NbIr3 in No. 194 by HSE06 => enthalpy of formation -0.78 eV atom⁻¹
ordered Ga0.2In0.8As0.6Sb0.4 in No. 160 by PET-MAD-S 1.6 (machine-learned potential) => enthalpy of formation -0.31 eV atom⁻¹
ordered SrZn2Al0.5In0.5Si in No. 5 by HSE06 => enthalpy of formation -0.31 eV atom⁻¹
CaMg2Pd3 in P4/mmm by PBEsol => enthalpy of formation -0.64 eV atom⁻¹
Ti4CuInN2 in P-6m2 by HSE06 (remark: doubtful: it includes the strain energy of another functional's geometry) => enthalpy of formation -1.05 eV atom⁻¹
ordered Hf0.75Zr0.25 in No. 187 by r²SCAN-L => enthalpy of formation 0.00 eV atom⁻¹
TaNi2Si2 in No. 139 by PBEsol => enthalpy of formation -0.58 eV atom⁻¹
Hf2RhAg3 in No. 99 by r²SCAN+rVV10 (remark: doubtful: it includes the strain energy of another functional's geometry) => enthalpy of formation -0.27 eV atom⁻¹
ordered Mg0.8Zn0.2O in No. 87 by MACE-MPA-0 (machine-learned potential) => enthalpy of formation -2.56 eV atom⁻¹
InAl3N2P2 in P3m1 by r²SCAN => enthalpy of formation -0.56 eV atom⁻¹
H2AlI5 in No. 1 by PET-OMat-S+D3(BJ) (machine-learned potential) => enthalpy of formation -0.58 eV atom⁻¹
MgAl2GeO6 in No. 146 by r²SCAN+D3(BJ)-ATM (remark: doubtful: it includes the strain energy of another functional's geometry) => enthalpy of formation -2.84 eV atom⁻¹
CaMg3La2 in No. 123 by PBEsol+SOC (remark: doubtful: it includes the strain energy of another functional's geometry) => enthalpy of formation -0.08 eV atom⁻¹
VPd3Au2 in No. 65 by PBEsol (remark: not the ground state) => enthalpy of formation -0.18 eV atom⁻¹
La2In3Ge in No. 25 by r²SCAN => enthalpy of formation -0.67 eV atom⁻¹
TaNb5S6 in P-31m by HSE06 => enthalpy of formation -1.04 eV atom⁻¹
MgPbCdCuTe4 in P2/m by MACE-MPA-0 (machine-learned potential) => enthalpy of formation -0.30 eV atom⁻¹
Tl2SCl6 in No. 225 by PET-OMAD-S (machine-learned potential) => enthalpy of formation -0.60 eV atom⁻¹
RuAl2 in Fm-3m by vdW-DF-C09 => enthalpy of formation -0.25 eV atom⁻¹
PdIrGe in P63mc by MS1 => enthalpy of formation -0.30 eV atom⁻¹
YSc4InN6 in P-3m1 by PET-OMAD-S (machine-learned potential) => enthalpy of formation -1.65 eV atom⁻¹
TaW4Mo in P-3m1 by WC => enthalpy of formation -0.08 eV atom⁻¹
Ag5Cu in No. 123 by PET-OMAD-S (machine-learned potential) => enthalpy of formation 0.04 eV atom⁻¹
HfPbGe2O8 in No. 35 by r²SCAN+rVV10 (remark: doubtful: it includes the strain energy of another functional's geometry) => enthalpy of formation -2.08 eV atom⁻¹
CuPbSeTe in Amm2 by rVV10 => enthalpy of formation -0.14 eV atom⁻¹
Y3Au2Ga in No. 123 by rev-vdW-DF2 (remark: doubtful: it includes the strain energy of another functional's geometry) => enthalpy of formation -0.83 eV atom⁻¹
Ta2NbAu in P4/mmm by TM => enthalpy of formation -0.04 eV atom⁻¹
In2SnSTe2 in No. 156 by LDA => enthalpy of formation -0.34 eV atom⁻¹
ordered CuBr1.5Cl0.5 in No. 6 by BEEF-vdW (remark: doubtful: it relaxed to a cell whose proportions differ from the given one's by over 8%) => enthalpy of formation -0.52 eV atom⁻¹
IrZn2 in No. 225 by HSE06 (remark: doubtful: it includes the strain energy of another functional's geometry) => enthalpy of formation 0.06 eV atom⁻¹
Cu2GaBTe3Se in No. 1 by PET-MAD-S 1.6 (machine-learned potential) => enthalpy of formation -0.17 eV atom⁻¹
Li3H3ICl2Br3 in No. 8 by PBEsol => enthalpy of formation -1.02 eV atom⁻¹